Crystal  Symmetry  System  Functional  Remark  Result
tetragonal NiCo2Pd  #99  -  PET-OMat-S (machine-learned potential)  -  Voigt–Reuss–Hill shear modulus 85.11 GPa; E_Hill 220.1 GPa; elastic constant C11 321.0 GPa; elastic constant C12 77.41 GPa; elastic constant C13 140.4 GPa; elastic constant C33 238.8 GPa
rhombohedral Ba2OsBiO6  #148  -0.75% uniaxial strain along [1-100]  r2SCAN  not the ground state; doubtful: the cells may differ in a second way, such as a distortion that only some of them made, so their differences needn't come from the stated change  computed band gap 1.05 eV